DFT results

Q: What does RPBE against the same mixture give for orthorhombic Li<sub>3</sub>PO<sub>2</sub>F<sub>4</sub> in Ama2, orthorhombic (compare: mixture)?
A: The E<sub>RPBE</sub>(compound) − E<sub>RPBE</sub>(competing-phase mixture) is -11 meV atom⁻¹.